We ran MACE-MPA-0 (machine-learned potential) on monoclinic Al$_{4}$As$_{3}$Sb [Cm] and found that its lowest Γ-point phonon frequency excluding acoustic modes (imaginary reported as negative) is 70.82 1/cm.
We ran SevenNet-0+D3(BJ) (machine-learned potential) on GaAlAs2 [P3m1] (+1% biaxial strain in the (0001) plane) and found that its lowest Γ-point phonon frequency excluding acoustic modes (imaginary reported as negative) is 73.22 1/cm.
When half-Heusler TiCoAs [F$\bar{4}$3m] is calculated with GGA-PBE, the lowest Γ-point phonon frequency excluding acoustic modes (imaginary reported as negative) is 246.6 1/cm.
When tetragonal GeSiS$_{4}$ [P$\bar{4}$m2] is calculated with r2SCAN+rVV10, the lowest Γ-point phonon frequency excluding acoustic modes (imaginary reported as negative) is 44.50 1/cm.
We ran GGA-PBEsol on tetragonal BaAl$_{4}$ [I4/mmm] and found that its lowest Γ-point phonon frequency excluding acoustic modes (imaginary reported as negative) is 77.29 1/cm.
When rhombohedral sodium tantalate [R3c] is calculated with GGA-PBEsol, the lowest Γ-point phonon frequency excluding acoustic modes (imaginary reported as negative) is 65.34 1/cm.
We ran Tersoff (force field) on zinc-blende SiGe ((001) biaxial strain, ε = -0.5%) and found that its lowest Γ-point phonon frequency excluding acoustic modes (imaginary reported as negative) is 447.1 1/cm.
We ran GGA-PBE on cubic germanium disulfide [Pa$\bar{3}$] and found that its lowest Γ-point phonon frequency excluding acoustic modes (imaginary reported as negative) is -41.15 1/cm.
We ran LDA on 1T-HfSe2 [P-3m1] and found that its lowest Γ-point phonon frequency excluding acoustic modes (imaginary reported as negative) is 97.22 1/cm.
We ran GGA-PBEsol on tetragonal PtHg$_{2}$ [P4/mmm] (uniaxially strained by -3% along [110]) and found that its lowest Γ-point phonon frequency excluding acoustic modes (imaginary reported as negative) is 49.43 1/cm.
We ran GGA-PBEsol on CdZnSe2 [R3m] (on the lattice of MgZnSe2) and found that its lowest Γ-point phonon frequency excluding acoustic modes (imaginary reported as negative) is 36.10 1/cm.
When B20 CoSi [P213] is calculated with GGA-PBE, the lowest Γ-point phonon frequency excluding acoustic modes (imaginary reported as negative) is 185.3 1/cm.
We ran MACE-MPA-0 (machine-learned potential) on Sr3Ti2HfO9 [P4/mmm] and found that its lowest Γ-point phonon frequency excluding acoustic modes (imaginary reported as negative) is -194.3 1/cm.
We ran GGA-PBE on orthorhombic SiHfSe$_{4}$ [Cmmm] and found that its lowest Γ-point phonon frequency excluding acoustic modes (imaginary reported as negative) is -86.02 1/cm.
When orthorhombic Hf$_{3}$ZrO$_{8}$ [Amm2] is calculated with GGA-PBEsol, the lowest Γ-point phonon frequency excluding acoustic modes (imaginary reported as negative) is 87.82 1/cm and the mean electronic dielectric constant ε$_{∞}$ is 5.250.
When alpha-titanium (uniaxial ε_[1$\bar{1}$00] = +1.5%, ε$_{⊥}$ = 0) is calculated with MEAM (force field), the lowest Γ-point phonon frequency excluding acoustic modes (imaginary reported as negative) is 169.5 1/cm.
When trigonal Zn$_{6}$S$_{5}$Te [P3m1] is calculated with PET-OMat-S (machine-learned potential), the lowest Γ-point phonon frequency excluding acoustic modes (imaginary reported as negative) is 32.70 1/cm.
We ran EAM (force field) on rhombohedral CoCu [R$\bar{3}$m] and found that its lowest Γ-point phonon frequency excluding acoustic modes (imaginary reported as negative) is 121.7 1/cm.
When Hg2Zn3S4Se [R3m] is calculated with PET-OMAD-S (machine-learned potential), the lowest Γ-point phonon frequency excluding acoustic modes (imaginary reported as negative) is 24.16 1/cm.
We ran GGA-PBE on cubic cesium calcium chloride ((110) biaxial strain, ε = +1.5%) and found that its lowest Γ-point phonon frequency excluding acoustic modes (imaginary reported as negative) is 34.65 1/cm.
We ran PET-OMat-S (machine-learned potential) on tetragonal lithium indium telluride [P$\bar{4}$m2] and found that its lowest Γ-point phonon frequency excluding acoustic modes (imaginary reported as negative) is 41.39 1/cm.
When hexagonal NbW$_{2}$MoSe$_{8}$ [P$\bar{6}$m2] is calculated with GFN1-xTB (tight binding), the lowest Γ-point phonon frequency excluding acoustic modes (imaginary reported as negative) is 11.63 1/cm.
We ran rev-vdW-DF2 on tetragonal MgSn$_{3}$O$_{4}$ [P4mm] and found that its lowest Γ-point phonon frequency excluding acoustic modes (imaginary reported as negative) is 34.55 1/cm.
When wurtzite silicon carbide ((0001) biaxial strain, ε = -1.5%) is calculated with LDA, the lowest Γ-point phonon frequency excluding acoustic modes (imaginary reported as negative) is 259.4 1/cm.